Relaxed structures from a DFT study of these cases:
- bulk wurtzite AlN; stress-free
- bulk fcc Al; stress-free
- a shorted capacitor of wurtzite AlN (0001) between Al(111) electrodes; 8 cation planes thick, fcc Al strained to fit the film, abrupt single-domain model

They can include metastable forms, forms that only their symmetry keeps from distorting, and reference structures, such as a clean host or a free molecule. Many lattices were held, and may come from another functional. Learned potentials proposed many of the starting structures, and made any amorphous part.

A periodic stack of film and electrode (101 Al and 55 N atoms), relaxed in r2SCAN+rVV10 with its third lattice vector free:
156
Lattice="-1.5503 8.0558 0 -7.7517 2.6853 0 -1.1053 -1.0705 33.061" pbc="T T T"
Al -4.666 2.729 0.001
Al -3.123 5.452 0.002
N -7.769 2.762 1.839
N -4.677 2.734 1.899
N -6.228 5.436 1.856
N -3.121 5.453 1.9
N -7.779 8.12 1.853
N -4.674 8.127 1.854
Al -1.568 0.928 2.437
Al -6.229 3.648 2.448
Al -3.15 3.664 2.438
Al -7.751 6.347 2.444
Al -1.565 6.344 2.449
Al -4.68 6.339 2.458
Al -6.225 9.005 2.46
N -1.573 0.968 4.323
N -6.224 3.65 4.341
N -3.115 3.643 4.325
N -7.782 6.329 4.327
N -4.678 6.335 4.346
N -1.569 6.34 4.342
N -6.226 9.009 4.348
Al -4.675 2.747 4.929
Al -7.769 2.755 4.939
Al -1.574 2.751 4.935
Al -6.224 5.435 4.939
Al -3.12 5.442 4.929
Al -7.779 8.125 4.94
Al -4.676 8.122 4.941
N -7.777 2.753 6.825
N -4.673 2.752 6.82
N -1.573 2.75 6.822
N -6.228 5.438 6.826
N -3.124 5.434 6.819
N -7.775 8.119 6.826
N -4.67 8.123 6.827
Al -1.573 0.962 7.432
Al -6.224 3.646 7.426
Al -3.124 3.646 7.426
Al -7.776 6.331 7.432
Al -4.674 6.331 7.426
Al -1.575 6.331 7.425
Al -6.224 9.017 7.426
N -1.574 0.961 9.317
N -6.224 3.645 9.313
N -3.124 3.645 9.313
N -7.776 6.33 9.317
N -4.674 6.33 9.313
N -9.326 9.015 9.313
N -6.225 9.016 9.313
Al -7.775 2.749 9.916
Al -4.674 2.75 9.917
Al -1.575 2.75 9.919
Al -6.224 5.435 9.917
Al -3.124 5.435 9.917
Al -7.775 8.122 9.917
Al -4.675 8.12 9.916
N -7.777 2.749 11.803
N -4.675 2.75 11.804
N -1.577 2.75 11.805
N -6.225 5.436 11.804
N -3.125 5.435 11.804
N -7.777 8.122 11.804
N -4.676 8.119 11.804
Al -1.575 0.96 12.407
Al -6.227 3.645 12.405
Al -3.126 3.647 12.411
Al -7.777 6.33 12.405
Al -4.674 6.33 12.41
Al -9.328 9.015 12.41
Al -6.226 9.016 12.408
N -1.574 0.961 14.291
N -6.227 3.646 14.29
N -3.127 3.65 14.298
N -7.776 6.331 14.288
N -4.672 6.332 14.298
N -9.328 9.014 14.298
N -6.225 9.017 14.295
Al -7.776 2.75 14.896
Al -4.679 2.753 14.896
Al -1.574 2.751 14.892
Al -6.226 5.437 14.892
Al -3.125 5.437 14.909
Al -7.776 8.118 14.894
Al -4.672 8.124 14.898
N -7.777 2.746 16.785
N -4.686 2.755 16.783
N -1.578 2.754 16.776
N -6.223 5.438 16.776
N -3.126 5.437 16.815
N -7.772 8.112 16.783
N -4.668 8.129 16.788
Al -4.676 0.962 17.401
Al -1.562 0.974 17.427
Al -3.134 3.636 17.421
Al -6.24 3.654 17.425
Al -7.775 6.316 17.425
Al -4.684 6.345 17.423
Al -9.31 9.01 17.428
Al -7.827 4.655 19.924
Al -2.117 0.197 20.033
Al -7.311 1.939 20.008
Al -2.698 2.875 20.023
Al -5.27 3.777 20.024
Al -3.196 5.561 19.965
Al -5.756 6.474 19.995
Al -8.37 7.317 19.991
Al -4.739 1.081 20.065
Al -1.623 1.683 22.335
Al -2.153 4.38 22.347
Al -4.71 5.281 22.333
Al -7.305 6.168 22.323
Al -4.2 2.589 22.376
Al -6.781 3.482 22.357
Al -2.65 7.054 22.383
Al -5.234 7.953 22.351
Al -7.831 8.856 22.353
Al -3.164 1.407 24.747
Al -8.308 3.204 24.703
Al -6.231 4.976 24.678
Al -8.851 5.868 24.657
Al -4.196 6.775 24.711
Al -6.771 7.688 24.69
Al -9.348 8.548 24.724
Al -5.722 2.308 24.76
Al -3.662 4.074 24.756
Al -7.325 6.162 26.817
Al -2.115 0.264 27.007
Al -7.269 1.973 27
Al -3.217 5.572 26.999
Al -4.753 0.972 27.208
Al -2.503 2.941 27.183
Al -5.34 3.885 27.185
Al -7.711 4.242 28.648
Al -5.432 6.731 28.625
Al -8.759 7.533 28.624
Al -2.671 7.057 29.134
Al -5.651 4.929 30.509
Al -9.196 5.327 30.494
Al -7.082 8.205 30.505
Al -2.828 0.257 30.559
Al -6.916 2.527 30.571
Al -4.213 2.573 30.632
Al -2.893 4.93 30.563
N -5.772 5.25 32.446
N -7.31 7.944 32.44
N -2.674 -0.1 32.492
N -7.299 2.57 32.469
N -2.679 5.249 32.465
N -8.861 5.274 32.465
N -4.212 2.574 32.653
Al -8.861 1.677 32.964
Al -2.646 1.689 32.959
Al -7.319 4.364 32.997
Al -5.778 7.036 32.993
Al -8.862 7.066 32.992
